Calculated properties

Within HSE06, a (11-20)-oriented surface of SrCa2Zn2Ga2 [R-3m] (6.7 Å slab) (remark: doubtful: it includes the strain energy of another functional's geometry) is found to have an E_surf of 0.85 J/m².
Within r2SCAN+D3(BJ)-ATM, a (11-20)-oriented surface of SrZn2F6 [P-31m] (8.0 Å slab) is found to have an E_surf of 0.71 J/m².
A (110)-oriented surface of TaCoNiAl [F-43m] (6.3 Å slab) was studied in EAM (force field), where its E_surf equals 1.56 J/m².
A (110)-oriented surface of AgAsO3 [C2/m] (12.2 Å slab) was studied in HISS (remark: doubtful: it includes the strain energy of another functional's geometry), where its E_surf equals 0.57 J/m².
A (11-20)-oriented surface of Cd2Zn3S2Te3 [R3m] (8.4 Å slab) was studied in PBEsol, where its E_surf equals 0.24 J/m².
A (100)-oriented surface of Pd8CuIn2 [C2/m] (6.7 Å slab) was studied in r2SCAN+SOC (remark: doubtful: it includes the strain energy of another functional's geometry), where its E_surf equals 1.45 J/m².
Within HSEsol, a (0001)-oriented surface of MgNi2Cu3 [R-3m] (6.3 Å slab) (remark: doubtful: it includes the strain energy of another functional's geometry) is found to have an E_surf of 1.28 J/m².
Within vdW-DF-cx, a (010)-oriented surface of Ru2CoNiGe4 [Cm] (7.5 Å slab) (remark: doubtful: it includes the strain energy of another functional's geometry) is found to have an E_surf of 1.85 J/m².
Within r2SCAN+SOC, the (11-20) surface of CaPdCuGa [R3m] (12.8 Å film) (remark: doubtful: it includes the strain energy of another functional's geometry) is found to have an E_surf of 1.15 J/m².
A (11-20)-oriented surface of Hf4SbAs2P [P-6m2] (9.4 Å slab) was studied in MACE-MPA-0 (machine-learned potential), where its E_surf equals 1.26 J/m².
A (10-10)-oriented surface of In2Sn7 [P-31m] (9.8 Å slab) was studied in HSE06 (remark: doubtful: it includes the strain energy of another functional's geometry), where its E_surf equals 0.38 J/m².
A (001)-oriented surface of TiW2 [I4/mmm] (9.5 Å slab) was studied in HSE12s (remark: doubtful: it includes the strain energy of another functional's geometry), where its E_surf equals 4.92 J/m².
A (010)-oriented surface of Pd4Au3 [Immm] (7.9 Å slab) was studied in PBEsol, where its E_surf equals 1.70 J/m².
A (101)-oriented surface of ZrNb2N [P4/nmm] (9.4 Å slab) was studied in MACE-MPA-0 (machine-learned potential), where its E_surf equals 2.27 J/m².
Within HSE06, a (11-20)-oriented surface of Ti4C2SSe [P-6m2] (4.8 Å slab) (remark: doubtful: it includes the strain energy of another functional's geometry) is found to have an E_surf of 2.16 J/m².
The (001) surface of Cu2Al [I41/amd] (11.1 Å film) was studied in PBEsol, where its E_surf equals 1.62 J/m².
Within HSE06, a (100)-oriented surface of Mn2Zr2CGe2 [I4/mmm] (7.6 Å slab) (remark: doubtful: it includes the strain energy of another functional's geometry) is found to have an E_surf of 1.73 J/m².
The (110) surface of Sc5RuAl4 [P4/mmm] (9.3 Å film) was studied in SevenNet-0 (machine-learned potential), where its E_surf equals 1.21 J/m².
Within r²SCAN, a (10-10)-oriented surface of La3PdSn3Ge2 [P-62m] (19.8 Å slab) (remark: doubtful: the reference from which the result counts may be unsound) is found to have an E_surf of 0.59 J/m².
Within HSEsol, a (001)-oriented surface of Pd2Au2AgCu2 [C2/m] (11.8 Å slab) (remark: doubtful: it includes the strain energy of another functional's geometry) is found to have an E_surf of 1.50 J/m².
Within HSEsol, a (010)-oriented surface of Co2PtNi3 [Amm2] (7.7 Å slab) (remark: doubtful: it includes the strain energy of another functional's geometry) is found to have an E_surf of 2.02 J/m².
Within MACE-MPA-0 (machine-learned potential), a (110)-oriented surface of BaHg2 [Imma] (8.6 Å slab) is found to have an E_surf of 0.41 J/m².
Within HSE06, a (100)-oriented surface of Zr4PtCu [I422] (13.3 Å slab) (remark: doubtful: it includes the strain energy of another functional's geometry) is found to have an E_surf of 1.87 J/m².
A (10-10)-oriented surface of Ba2SrS3 [P-3m1] (15.2 Å slab) was studied in SCAN (remark: doubtful: it includes the strain energy of another functional's geometry), where its E_surf equals 1.02 J/m².